Computed values

compound & space group & case & method & remark & ΔEf [eV atom⁻¹] & lab value \\
\hline
sodium titanium bismuth oxide (NaTi4BiO8) & R3m & - & LAK & doubtful: it includes the strain energy of another functional's geometry & -2.68 & - \\
indium gallium aluminum oxide (In2GaAlO6) & R3 & - & PBEsol & doubtful: it includes the strain energy of another functional's geometry & -2.07 & - \\
PbAl2HfO6 & I-42m & - & revTPSS & doubtful: it includes the strain energy of another functional's geometry & -2.66 & - \\
magnesium cadmium oxide (Mg3Cd5O8) & Pm & - & PBEsol & - & -1.64 & - \\
LaScAl2O6 & P4/mmm & - & PBE & - & -3.07 & - \\
ReMoS2Se2 & R3m & - & MACE-MPA-0 (machine-learned potential) & doubtful: it includes the strain energy of another functional's geometry & -0.44 & - \\
Ge2BiSbTe5 & P1 & P1-ordered, unlike-pair fraction 56% & LDA & doubtful: it includes the strain energy of another functional's geometry & -0.05 & - \\
Fe-Co-Pt compound FeCo6Pt7 & P4/mmm & - & MACE-MPA-0 (machine-learned potential) & - & -0.11 & - \\
Co-Ag-Ni compound CoAgNi & P3m1 & - & PBEsol & doubtful & 0.28 & - \\
InGa2PSb2 & P3m1 & - & PBEsol & - & -0.07 & - \\
lithium nickel germanide (LiNiGe) & Pnma & - & PBE & - & -0.38 & - \\
InBP2 & P3m1 & - & r2SCAN & doubtful: it includes the strain energy of another functional's geometry & 0.04 & - \\
BaTeO3 & P2_1/m & - & PBEsol & - & -2.01 & - \\
titanium gallium oxide (TiGaO3) & R3c & - & MACE-MPA-0 (machine-learned potential) & - & -2.42 & - \\
Ag-Cu-Ni-Sn compound Ag3CuNi2Sn2 & P-4m2 & - & BLYP & doubtful: it includes the strain energy of another functional's geometry & 0.18 & - \\
AlGaScInO6 & R3 & - & SevenNet-0 (machine-learned potential) & - & -2.48 & - \\
scandium aluminum gallium oxide (Sc2AlGaO6) & R3 & - & LDA & doubtful: it includes the strain energy of another functional's geometry & -3.32 & - \\
Sb4Se3Te3 & Cm & - & LDA & doubtful: it includes the strain energy of another functional's geometry & -0.13 & - \\
scandium oxide (Sc2O3) & R-3c & - & LDA & doubtful: it includes the strain energy of another functional's geometry & -3.91 & Sc2O3 (Ia-3): formation enthalpy = -1905 kJ/mol \\
indium gallium phosphide (InGa2P3) & P3m1 & - & LDA & - & -0.31 & - \\
indium gallium aluminum nitride (In6GaAlN8) & Pm & - & LDA & doubtful: it includes the strain energy of another functional's geometry & -0.39 & - \\
BaCdF4 & R-3m & - & SevenNet-0 (machine-learned potential) & - & -2.96 & - \\
stannite-type SnCdCu2Se4 & - & - & PBEsol & - & -0.34 & - \\
Mn-Co-Ni compound MnCoNi6 & Pmm2 & - & LDA & doubtful: it includes the strain energy of another functional's geometry & 0.01 & - \\
WSiC2 & P3m1 & - & PBE & - & 0.20 & - \\
zinc scandium gallium carbide (ZnScGaC2) & P-4m2 & - & SevenNet-0 (machine-learned potential) & - & 0.35 & - \\
K2ClI & P4/mmm & - & PBE & - & -1.76 & - \\
tin tungsten selenide (SnWSe4) & P2/m & - & LDA & doubtful: it includes the strain energy of another functional's geometry & -0.27 & - \\
zinc indium aluminum oxide (Zn2InAl3O8) & R-3m & - & r2SCAN & - & -2.61 & - \\
lanthanum yttrium titanium oxide (La2YTi3O9) & P4/mmm & - & MACE-MPA-0 (machine-learned potential) & - & -3.27 & - \\
Fe-Ni compound FeNi2 & Cmmm & - & AM05 & - & -0.06 & - \\
Cs2Rb6VO6 & P63cm & - & PBE+U & - & -1.61 & - \\